Crystal, Case, Method, Remark, E_rel of the parent crystal (reference: bulk monoclinic P21/c) [meV per cation]
a free-standing (001) film of 6 cation layers cut from polar orthorhombic (Pca21) HfO2, "polar axis c, 1×2 cell, with 3 × (F⁻ added on the positive face and O replaced by F on the negative face) per 52 Å² cell", r2SCAN on r2SCAN+rVV10 geometries, not checked against measurements, 61.7
"free-standing ZrO2 slab (parent phase: polar orthorhombic Pca21, orientation: (001), cation layers: 4)", "bulk polarization along c, pristine surfaces, named by the polarization of the unrelaxed slab", r2SCAN on r2SCAN+rVV10 geometries, not checked against measurements, 50.0